Computed values

reaction of F⁻(aq) with the silicon nitride model cage Si4(NH)6 that breaks the Si–N bond of Si(OH)-NH at one corner (remaining corners terminated with H), plus 3 explicit H2O, etchant conc. 1 M, proceeding associatively
functional: ωB97M-V/SMD//B3LYP-D4
remark: this method missed its lab check; ωB97M-V's Si-N barriers are far below those from measured etch rates
gas-phase electronic part of the Gibbs energy barrier at 25 °C: -76.7 kJ/mol
continuum solvation part of the Gibbs energy barrier at 25 °C: 54.9 kJ/mol
zero-point part of the Gibbs energy barrier at 25 °C: 8.9 kJ/mol
thermal enthalpy part of the Gibbs energy barrier at 25 °C: -6.4 kJ/mol
entropic (-TΔS) part of the Gibbs energy barrier at 25 °C: 71.2 kJ/mol

otherwise clean Si(001)-(2×1) with a Ge top layer, reaction C(CH3)3* → H* + CH2C(CH3)2(g) (β-hydride elimination; the group's β H atom goes to a surface Ge atom that is two bonds from its site) at the two atoms of one dimer (Ge-C(CH3)3 and Ge-H), 2.36 nm² surface cell
functional: transition-state theory on r2SCAN+rVV10
remark: not checked against measurements; a spin crossing wasn't calculated; a state with two lone dangling bonds may have a lower, spin-polarized form
log10 of the rate constant of crossing the barrier in s⁻¹ (400 °C): 0.1
log10 of the rate constant of crossing the barrier in s⁻¹ (600 °C): 3.2
log10 of the rate constant of crossing the barrier in s⁻¹ (800 °C): 5.1
log10 of the rate constant of crossing the barrier in s⁻¹ (1000 °C): 6.4